Computed values

DFT-r2SCAN predicts that an Bi atom occupying an Ti site in amorphous Ru₅₀Ti₅₀ (arithmetic mean over sites) (remark: this method missed its lab check; a learned potential made the glass; only 1 site gave a value; sites were chosen for an easy hop of the host's atom) has a Q − Q_self for the vacancy hop, with Ti as the self-diffusing atom (barrier difference less binding) of -1.09 eV. PBEsol on r2SCAN geometries predicts that an Be atom occupying an Ti site in amorphous Ti₄₂Si₈N₅₀ (arithmetic mean over sites) (remark: not checked against measurements; a learned potential made the glass; only 1 site gave a value; sites were chosen for an easy hop of the host's atom) has a Q − Q_self for the vacancy hop, with Ti as the self-diffusing atom (barrier difference less binding) of -1.09 eV.